Simulation summary

Q: What does r2SCAN meta-GGA give for LiTlY2S4 [Cmcm]?
A: The electron effective mass along the a axis is 0.33 m₀, the me* along b is 0.90 m₀ and the effective mass of electrons along the crystallographic c axis is 4.1 m₀.

Task: estimate the r2SCAN meta-GGA result for LiCm5S8 [I-4].
Answer: conduction-band effective mass parallel to the ab plane 0.69 m₀ and effective mass of electrons along the crystallographic c axis 1.2 m₀

Task: estimate the r2SCAN+rVV10 result for CuSe4S2Br2 [No. 2].
Answer: electron effective mass along an axis tilted 19 degrees from [10−1] 2.8 m₀, electron effective mass along an axis tilted 12 degrees from [1−10] 4.6 m₀ and electron effective mass at 27° from the a axis 19 m₀

Task: estimate the r2SCAN+rVV10 result for C10H8Cl2CuN2 [No. 15].
Answer: me* along b 8.2 m₀ and electron effective mass along an axis tilted 31 degrees from [101] 10 m₀

Task: estimate the r2SCAN+rVV10 result for C13H9ClN2O4 [P-1].
Answer: electron effective mass at 4° from the c axis 4.0 m₀ and electron effective mass along an axis tilted 7 degrees from [1−10] 32 m₀

Q: What does r2SCAN+U give for CrMgCaNaSi4O12 [No. 5]?
A: The electron effective mass along the a axis is 1.9 m₀ and the me* along b is 2.5 m₀.

Task: estimate the r2SCAN+U result for Ca2Co3O8 [P-1].
Answer: electron effective mass along an axis tilted 13 degrees from [1−1−1] 18 m₀ and electron effective mass along an axis tilted 23 degrees from [111] 28 m₀

Task: estimate the r2SCAN+rVV10 result for ZrLa3Tl3S8 [No. 166].
Answer: conduction-band effective mass parallel to the ab plane 0.63 m₀ and effective mass of electrons along the crystallographic c axis 6.3 m₀

Q: What does r2SCAN+rVV10 give for C2H5KN3O3PS2 [No. 2]?
A: The effective electron mass along a direction 2° from [010] is 3.2 m₀, the me* (⊥ bc) is 9.6 m₀ and the electron effective mass at 3° from the c axis is 18 m₀.

Q: What does r2SCAN+U give for Co2Li6O7 [No. 2]?
A: The effective mass of electrons (6° from the normal to the a–c plane) is 1.3 m₀, the electron eff. mass (20° off the (100) normal) is 7.2 m₀ and the electron effective mass at 11° from the c axis is 18 m₀.

Task: estimate the r2SCAN meta-GGA result for Ga3LaCaO7 [No. 35].
Answer: me* along b 0.41 m₀, electron effective mass along the a axis 0.42 m₀ and effective mass of electrons along the crystallographic c axis 0.44 m₀

Q: What does r2SCAN meta-GGA give for Ca2OClF [No. 12]?
A: The effective electron mass m*e (∥ [10−1]) is 0.51 m₀, the me* along b is 0.53 m₀ and the electron effective mass at 21° from the normal to the ab plane is 0.58 m₀.

Task: estimate the r2SCAN meta-GGA result for Pr2I6O18 [No. 14].
Answer: electron eff. mass (10° off the (100) normal) 2.3 m₀, me* along b 2.6 m₀ and electron effective mass at 10° from the c axis 4.4 m₀

Task: estimate the r2SCAN meta-GGA result for TbRbP4O12 [No. 14].
Answer: electron effective mass at 13° from the normal to the ab plane 0.52 m₀, me* along b 0.54 m₀ and electron effective mass at 13° from the a axis 0.57 m₀

Task: estimate the r2SCAN+rVV10 result for AgBiO2 [P21/m].
Answer: me* along b 0.36 m₀, electron effective mass at 3° from the a axis 0.44 m₀ and electron effective mass at 3° from the normal to the ab plane 1.2 m₀

Q: What does r2SCAN+rVV10 give for YNdNa2Se4 [No. 10]?
A: The me* along b is 0.46 m₀, the electron effective mass at 3° from the a axis is 0.50 m₀ and the electron effective mass at 3° from the normal to the ab plane is 0.70 m₀.